DFT results

r2SCAN gives LaPtGe2 (space group Cmcm) an elastic constant C44 of 54.3 GPa, an elastic constant C55 of 42.3 GPa and an elastic constant C66 of 53.5 GPa.
r2SCAN predicts that Y3Mg2Ga (space group P-3m1) has an unscreened plasma energy of the conduction electrons of 2.98 eV, a first (lowest) plasmon energy of 12.32 eV, a fraction of incident sunlight absorbed by an opaque specimen of 46 %, a T_vis of a 10 nm film of 23 %, a width of the energy range where the principal components of Re ε differ in sign of 0.00 eV and a mean ε2 over 800–2500 nm (interband only, no Drude term) of 20.
r2SCAN gives hexagonal Ti6NiS2 (space group P-62m) an elastic constant C11 of 280 GPa, an elastic constant C12 of 102 GPa, an elastic constant C13 of 96.6 GPa, an elastic constant C33 of 255 GPa and an elastic constant C44 of 94.3 GPa.
r2SCAN gives monoclinic Rh4Si3As (space group Pm) a first-neighbor distance r(Rh–Si) of 2.40 Å and a first-neighbor distance r(Rh–As) of 2.42 Å.
r2SCAN+rVV10 predicts that AuSnSb2 (space group Cmmm) has a Sb 5s orbital occupancy per atom of 1.7, a centre of gravity of the occupied Sb 5s states with respect to the Fermi energy of -9.36 eV, a Sb 5p orbital occupancy per atom of 3.3 and a centre of gravity of the occupied Sb 5p states with respect to the Fermi energy of -3.44 eV.
r2SCAN predicts that Pt8InAl2 (space group C2/m) has a V/N of 15.4 Å³/atom.
r2SCAN predicts that orthorhombic WNi4Ru (space group Cmmm) has a shear modulus G of 118 GPa, a modulus of elasticity of 307 GPa, a Poisson's ratio ν of 0.30, a crystallographic density D_x of 12.2 g/cm^3, a bulk modulus of 260 GPa and a universal anisotropy index A^U of 0.70.
r2SCAN+rVV10 gives monoclinic Sr2Sb2S5 (space group P21/c) an incompressibility of 31 GPa.
r2SCAN+U+rVV10 shifted to the HSE06 gap predicts that monoclinic CsHgVBr6 (space group C2) has a zero-frequency electronic refractive index of 1.88, an electronic dielectric constant of 3.54, a n(589 nm) of 1.96, a Δn (long-wavelength limit) of 0.087, a 589 nm birefringence of 0.123 and a direct absorption edge (α = 1 μm⁻¹) of 2.61 eV.
r2SCAN gives monoclinic Sc2Ni2Si (space group C2/c) a first-neighbor distance r(Ni–Si) of 2.34 Å and a first-neighbor distance r(Sc–Ni) of 2.67 Å.
r2SCAN predicts that orthorhombic BaPd2Ga (space group Pmmn) has a V/N of 23.6 Å³/atom.
r2SCAN gives tetragonal Y2CuAuAl6 (space group P4mm) an average volume of yttrium atoms by Bader partitioning of 16.6 Å³, an average volume of copper atoms by Bader partitioning of 27.0 Å³, an average volume of gold atoms by Bader partitioning of 35.7 Å³ and an average volume of aluminum atoms by Bader partitioning of 15.3 Å³.
r2SCAN gives hexagonal CaPd3Au2 (space group P6/mmm) a V/N of 18.9 Å³/atom.
r2SCAN predicts that tetragonal Ta4FeGe (space group P4/mcc) has a magnitude of m_s(Fe) with SOC of 1.44 μB.
r2SCAN gives SrFeRuAs2 (space group I-4m2) an average volume of strontium atoms by Bader partitioning of 19.1 Å³, an average volume of iron atoms by Bader partitioning of 12.5 Å³, an average volume of ruthenium atoms by Bader partitioning of 19.1 Å³ and an average volume of arsenic atoms by Bader partitioning of 24.0 Å³.
r2SCAN predicts that monoclinic Ag5In3 (space group C2/c) has a first-neighbor distance r(Ag–In) of 2.88 Å.